DFT results

transition-state theory on optB88-vdW//r²SCAN+rVV10 run on methylated amorphous SiO2 (a model of SiOCH), with 2.8 Si-CH3 and 1.4 OH per nm², reaction C2H3O2* + N2H4 → AcOH + NHNH2* at a full inhibitor layer of acetic acid (bound by AcOH + OH* → C2H3O2* + H2O; 0.7 per nm²), 1.45 nm² cell, gas at 10 Pa (remark: r2SCAN+rVV10 missed its lab check on layers' densities and losses; one patch of a glass that a learned potential made; the slab may have a lower form) finished: log10 of the first-order rate constant for desorption of the gaseous product in s⁻¹ at 250 °C = 13.0